Calculated properties

CaHSBr (#186), (11-20) surface plane, film 4.3 angstroms in thickness; LDA; valence band maximum below the vacuum level: 7.05 eV